Simulation summary

crystal	case	method	remark	ΔE vs. the polar structure [meV per 4-atom cell]
an SnS-type monolayer of Pb2SeTe (Pb and Se above, Pb and Te below)	in a form with no polar shift, on its own relaxed lattice	r2SCAN+rVV10	not checked against measurements	8.29
SnS-type Janus monolayer Ge<sub>2</sub>SSe having Ge–S atoms on the top face and Ge–Se atoms on the bottom face	with the polar displacement along the diagonal, on its own relaxed lattice	r2SCAN+rVV10	not checked against measurements; the gap closes away from the polar form, so it's sensitive to the k-mesh	121.79
Janus monolayer SnGeSe<sub>2</sub> of SnS type with Ge–Se in the top sublayer and Sn–Se in the bottom sublayer	paraelectric phase, fully relaxed	LDA	not checked against measurements	32.30